Calculated properties

Task: estimate the r²SCAN result for the point defect V_Ga⁰ (site 1 of 2) in InGa2AlP4 (space group P3m1) (32-atom host supercell, chemical potentials taken from the elemental phases).
Answer: E_f 4.59 eV

Task: estimate the MS1 result for the point defect O_i⁰ in ordered BeSe0.5Te0.5 (space group P-4m2) (32-atom host supercell, chemical potentials taken from the elemental phases) (remark: doubtful: it includes the strain energy of another functional's geometry).
Answer: E_f -0.98 eV

Q: What does r²SCAN+D3(BJ) give for a neutral Sn-on-Sc antisite (site 2 of 2) in Sc2ZnSnN4 (space group Pm) (32-atom cell, from the pure elements) (remark: doubtful: it includes the strain energy of another functional's geometry)?
A: The E_f is 4.71 eV.

Task: estimate the DFT-LDA result for a neutral Cs vacancy (17-fold site) in CsSiTe3 (space group Cc) (40-atom cell, from the pure elements) (remark: doubtful: it includes the strain energy of another functional's geometry).
Answer: E_f 3.17 eV

Task: estimate the SevenNet-l3i5 (machine-learned potential) result for the point defect H_i⁰ in ZrRhAs (space group P31m) (27-atom host supercell, chemical potentials taken from the elemental phases).
Answer: E_f 0.58 eV

Q: What does r²SCAN give for the point defect N_i⁰ in Ti3GeN (space group Cmcm) (30-atom host supercell, chemical potentials taken from the elemental phases)?
A: The E_f is 0.05 eV.

Q: What does optB88-vdW give for a neutral As vacancy (site 2 of 2) in Sc8GeAs5 (space group I-4) (28-atom cell, from the pure elements) (remark: doubtful: it includes the strain energy of another functional's geometry)?
A: The E_f is 3.89 eV.

Q: What does HSE give for the point defect V_Fe⁰ (site 1 of 2) in Ba2LaFe3O9 (space group P-3m1) (45-atom host supercell, chemical potentials taken from the elemental phases) (remark: doubtful: it includes the strain energy of another functional's geometry)?
A: The E_f is 5.93 eV.

Task: estimate the r²SCAN result for the point defect V_Pt⁰ in BaPtIn3 (space group P4/nmm) (30-atom host supercell, chemical potentials taken from the elemental phases).
Answer: E_f 1.88 eV

Q: What does r²SCAN+SOC give for the point defect V_C⁰ (next to 6 Hf) in Hf3ZrC2Sn2 (space group P3m1) (32-atom host supercell, chemical potentials taken from the elemental phases)?
A: The E_f is 3.53 eV.

Task: estimate the SCAN result for the point defect O_i⁰ in NaCaLuH6 (space group P-6) (54-atom host supercell, chemical potentials taken from the elemental phases) (remark: doubtful: it includes the strain energy of another functional's geometry).
Answer: E_f -3.80 eV

Q: What does r²SCAN give for the point defect Pd_Sn⁰ in Pd13Sn2 (space group P-1) (30-atom cell, Pd-rich growth conditions)?
A: The E_f is -0.02 eV.

Q: What does r²SCAN+D4 give for the point defect Ga_In⁰ in ordered In0.25Ga0.75P (space group P-4m2) (32-atom host supercell, chemical potentials taken from the elemental phases)?
A: The E_f is -0.38 eV.

Task: estimate the optB88-vdW result for a neutral Ti vacancy in Ti2TaNbC4 (space group I4/mmm) (32-atom cell, from the pure elements) (remark: doubtful: it includes the strain energy of another functional's geometry).
Answer: E_f 6.25 eV

Task: estimate the GGA-PBEsol result for the point defect Ga_As⁰ (site 3 of 5) in Ga7PAs5Sb (space group Cm) (42-atom host supercell, chemical potentials taken from the elemental phases) (remark: doubtful).
Answer: E_f 1.80 eV

Q: What does PET-OMat-S (machine-learned potential) give for a neutral Ga vacancy (8-fold site) in FeCo4Ga3 (space group P4/mmm) (32-atom cell, from the pure elements)?
A: The E_f is 2.04 eV.